Calculated properties

r²SCAN gives the (001) surface of Pt5InSi (P4/mmm) (ending in PtIn over 2 Pt) a work function of 4.7 eV. r²SCAN gives the (110) surface of W3Mo (P4/mmm) (ending in 2 W over WMo) a work function of 4.2 eV.